Simulation summary

When HfRhPdAg (Pmmm, orthorhombic) is calculated with PET-MAD-S 1.6 (machine-learned potential) (remark: without LO-TO splitting), the highest zone-center phonon frequency is 206 cm-1.
When MnBeZn2O4 (I-42m, tetragonal) (-0.8% uniaxial strain along [110]) is calculated with r²SCAN (remark: without LO-TO splitting), the highest zone-center phonon frequency is 668 cm-1.
When Hg4LaCd (P4/mmm) is calculated with r²SCAN (remark: doubtful), the volume is 25.1 Å³/atom.
We ran r2SCAN+D3(BJ) on SiTe (Cmc21) and found that its theoretical smallest direct gap is 0.753 eV.
When K3NbO4 (I4/mmm, tetragonal) is calculated with MACE-MPA-0 (machine-learned potential), the formation energy is -1.86 eV/atom.
We ran r²SCAN on YScIn2N4 (P4/mmm, tetragonal) (+2.4% biaxial strain in the (001) plane) and found that its volume is 13.3 Å³/atom.
When NbMo2Ru (Ama2, orthorhombic) is calculated with GGA-PBEsol (remark: doubtful), the phonon-limited resistivity at 300 K is 81.2 μΩ cm.
We ran HSEsol on Ca4Rh2NiPdZn2 (Cm, monoclinic) and found that its density of states within about 0.4 eV of the Fermi level is 0.318 states/eV per atom.